Simulation summary

- inverse spinel NiFe2O4 (Imma): r2SCAN meta-GGA cohesive energy (Ec) 5.20 eV per atom